A (110)-oriented surface of BaCd (Pm-3m, No. 221) (film 5.9 angstroms in thickness) was studied in HSE06, where its density of states within about 0.2 eV of the Fermi level equals 0.771 states/eV per atom.
CuAl4 (I4/mmm, No. 139) was studied in r²SCAN+rVV10, where its density of states within about 0.2 eV of the Fermi level equals 0.321 states/eV per atom.
CsPrS2 (R-3m, No. 166) was studied in PBEsol (remark: doubtful), where its density of states within about 0.2 eV of the Fermi level equals 1.615 states/eV per atom.
Within BEEF-vdW, the (10-11) surface of Pt2NiIn4 (R-3m) (10.9 Å film) is found to have a density of states within about 0.2 eV of the Fermi level of 0.522 states/eV per atom.